DFT results

Compound, Symmetry, Method, Result
K2Pu2O7, C2/c, r2SCAN meta-GGA, hole effective mass at 8° from [10−1] 1.8 m_e; hole effective mass at 26° from [101] 4.2 m_e; hole effective mass along b 6.1 m_e
Zr2Ni2InBi, I-42d, r2SCAN meta-GGA, formation enthalpy -0.56 eV/atom